DFT results

We ran HISS on a (10-10)-oriented surface of Sc4IrCu2Al (R-3m) (film 5.3 angstroms in thickness) and found that its work function Φ is 3.40 eV.

We ran HSE on a thin (110)-oriented layer of Zr2TaFe (ca. 9 Å thick, outermost iron exchanged for manganese) and found that its work function Φ is 4.10 eV.

When a (11-20)-oriented surface of tungsten diboride (WB2) (R-3m) (film 6.0 angstroms in thickness) is calculated with GGA-PBEsol, the work function Φ is 4.90 eV.

When a (100)-oriented surface of Sc2Pd2Ga (Immm) (film 8.5 angstroms in thickness) is calculated with r²SCAN, the work function Φ is 4.11 eV.

We ran LDA on the (100) surface of WCo2Pt (I-4m2) (5.5 Å film) and found that its work function Φ is 5.18 eV.

We ran r²SCAN on a (110)-oriented surface of NbIr8 (I4/mmm) (film 11.6 angstroms in thickness) and found that its work function Φ is 5.25 eV.

When a 2D slab of TaSn2PtSe8 (Pm) (1L) is calculated with HSE06+D3(BJ), the work function Φ is 5.28 eV.

We ran HSE on the (110) surface of ScHfN2 (P4/mmm) (6.7 Å film) and found that its work function Φ is 1.79 eV.